According to r2SCAN, PtTbSb in #216 has a net spin moment of 2.00 μB/atom. At the r2SCAN level, As substituting for Te in BeZn3Te4 in I-42m (1 in 16) shows a substitution energy of 1.29 eV. According to HISS, SnLa₅Ge₂ in #69 has an average DOS within approximately ±0.4 eV of the Fermi level of 0.886 states/eV per atom. According to mBJ, ZnCd₅S₄Se₂ in #25 has a theoretical band-gap energy of 2.33 eV. According to HSE06, a neutral Ge vacancy in GaNaGeO₄ in #82 (35-atom cell) has an average outward breathing displacement of the defect's nearest neighbours of 0.201 Å and a greatest distance moved by any host atom of 0.444 Å. According to mTASK, Al₆NP₃As₂ in #6 has a theoretical band-gap energy of 1.34 eV. At the r2SCAN level, Sc₂Ba₂Sb₂P in #139 shows an E_f of -1.31 eV/atom. According to PBEsol, a substitutional Pb impurity at the Bi site in BiCu₂O₄ in #15 (1 in 4) (remark: doubtful: it relaxed to a cell whose proportions differ from the given one's by over 8%) has an average DOS within approximately ±0.4 eV of the Fermi level of 0.476 states/eV per atom, a largest local spin magnetic moment μ_spin of 0.000 μ_B and a spin polarization near E_F of 6.15 %. According to SCAN+rVV10, the (010) surface of TiIr2 in Cmmm (11.8 Å film) has an average DOS within approximately ±0.2 eV of the Fermi level of 0.732 states/eV per atom. At the r2SCAN+D3(BJ) level, a neutral La vacancy in LaF₂I in #166 (32-atom cell) shows a total magnetic moment per cell of 1 μ_B and a largest local spin magnetic moment μ_spin of 0.220 μ_B. According to HSE06, a neutral interstitial C atom in ilmenite-type SnCdO₃ (40-atom cell) has a theoretical width of the largest electronic gap close to E_F of 2.467 eV and a theoretical energy separation between the highest filled and lowest empty states of 0.490 eV. Experiment gives undoped SnCdO3 (ilmenite, R-3) a band gap of 3.07 eV. At the rev-vdW-DF2 level, a (10-11)-oriented Sn₄Ir₃ surface in #166 (10.7 Å film) (remark: doubtful: it includes the strain energy of another functional's geometry) shows a surface energy per unit area of 1.13 J/m^2. At the HSE06 level, Zn₂TiHf in #123 shows a theoretical energy separation between the highest filled and lowest empty states of 0.000 eV. At the r2SCAN level, a neutral F vacancy in K₄H₃F in #139 (32-atom cell) shows a theoretical width of the largest electronic gap close to E_F of 2.565 eV and a theoretical energy separation between the highest filled and lowest empty states of 1.037 eV. According to r2SCAN, a (001)-oriented Nb₈TaTi₂ surface in #12 (12.3 Å film) has an electron work function of 3.68 eV. At the BEEF-vdW level, a (100)-oriented SnIn₂AgSr surface in #107 (4.6 Å film) shows an average DOS within approximately ±0.2 eV of the Fermi level of 0.583 states/eV per atom. At the SevenNet-0+D3(BJ) (machine-learned potential) level, a (100)-oriented Cs₂AsF₅ surface in #107 (9.9 Å film) shows a surface energy per unit area of 0.27 J/m^2. According to AM05, the (10-10) surface of PdNiSn2 in P-3m1 (10.4 Å film) (remark: doubtful: it includes the strain energy of another functional's geometry) has a surface energy per unit area of 1.20 J/m^2. At the MACE-MPA-0 (machine-learned potential) level, a substitutional Se impurity at the As site in Cu₃AsS₄ in #31 (1 in 4) shows a substitution energy of 1.11 eV. At the HSE06 level, a (110)-oriented Al₅Co₄Ir surface in #123 (6.1 Å film) shows a theoretical band-gap energy of 0.00 eV. According to r2SCAN, V₂TiBaO₈ in #12 has a harmonic average of the effective mass of holes over crystal directions of 2.250 m₀, a G_Hill of 31.39 GPa, an E_Hill of 79.03 GPa, a Poisson's ratio ν_H in the Hill approximation of 0.259 and a longitudinal wave speed c_L in a polycrystal of 5.075 km/s. At the MGGAC level, a sheet of Sn₂VS₅Se in #8 (2 layers) (remark: doubtful) shows an E_vac − E_VBM of 6.62 eV. At the MACE-MPA-0 (machine-learned potential) level, a (11-20)-oriented Ga₄NP₂Sb surface in #156 (3.8 Å film) shows a surface energy per unit area of 0.23 J/m^2. According to HSE06, KGeF₃ in #11 has an a-axis lattice constant of 4.684 Å, a lattice parameter b of 5.647 Å, a c-axis lattice parameter of 7.493 Å, a density of 2.848 g/cc, an average distance from each atom to its closest neighbor of 2.021 Å and a cell angle beta (conventional cell) of 96.98 °. According to LDA, a sheet of GaAuBrI₃ in #1 (1 layer) has a harmonic average of the effective mass of holes over crystal directions of 1.619 m₀. According to PBEsol+DMFT, a (110)-oriented GaNiRhMn surface in #216 (6.2 Å film) has a maximum dynamically screened moment of a d shell in the paramagnetic state of 4.003 μ_B and a largest instantaneous d-electron local moment of 4.089 μ_B. At the PBEsol level, Al₂Cu₂Pd₂TiHf in #115 shows an atomic volume of 14.7 Å³ per atom. According to PBEsol, Co7ReFe8 in Fd-3m (far pair) has an average DOS within approximately ±0.4 eV of the Fermi level of 1.093 states/eV per atom, a spin polarization near E_F of -40.76 %, a total magnetic moment per cell of 64.73 μ_B and a largest local spin magnetic moment μ_spin of 2.769 μ_B. At the r2SCAN level, a substitutional vanadium impurity at the Nb site (next to 2 Mo, 4 Nb and 8 Ti) in Mo₂Nb₅Ti₅ in #12 (20% V) shows an a-axis lattice constant of 9.584 Å, a lattice parameter b of 4.571 Å, a c-axis lattice parameter of 9.824 Å, an average nearest-neighbor distance at the 14-coordinate dopant site of 2.972 Å and a relative change in volume per atom of -2.381 %. According to HSE06, TiZrAl₄O₁₀ in #38 has an a-axis lattice constant of 9.982 Å, a lattice parameter b of 3.603 Å and a c-axis lattice parameter of 9.432 Å. According to HSE06, a (110)-oriented CsH₂N surface in #11 (9.6 Å film) has an E_vac − E_VBM of 3.59 eV. At the B3LYP level, AlSr₂GeAs in #2 shows a theoretical width of the largest electronic gap close to E_F of 0.973 eV and a theoretical energy separation between the highest filled and lowest empty states of 0.973 eV.